Task: estimate the PET-MAD-S 1.6 (machine-learned potential) result for InGaPAs [#160] (-2.4% biaxial strain in the (0001) plane).
Answer: lowest optical phonon frequency at Γ (imaginary shown as negative) 57.40 cm^-1

Task: estimate the PBE result for Al2AsSb [#160] (+2.4% biaxial strain in the (10-10) plane, other dimensions held).
Answer: lowest optical phonon frequency at Γ (imaginary shown as negative) 63.00 cm^-1

Q: What does HSEsol give for Sn2Sb2Se5 [#8]?
A: The calculated E_gap is 0.00 eV.

Q: What does PBE give for RuO2 (ruthenium dioxide) [#205] (remark: doubtful: it includes the strain energy of another functional's geometry)?
A: The energy relative to the rutile phase is 75.08 meV atom⁻¹.

Task: estimate the PET-MAD-S 1.6 (machine-learned potential) result for Ti4C3N [#221] (-0.8% biaxial strain in the (001) plane).
Answer: average volume per atom 9.9 Å^3/atom

Q: What does vdW-DF-cx give for YIn2GaO6 [R3]?
A: The m_e* is 0.26 mₑ.

Q: What does PBE give for HgBe2S3 [#186]?
A: The E_f is -0.60 eV/atom.

Task: estimate the LAK result for HfWTi2O8 [Pm] (+1% biaxial strain in the (001) plane) (remark: doubtful).
Answer: density of states N(E) averaged over approximately E_F ± 0.4 eV 0.408 states/eV per atom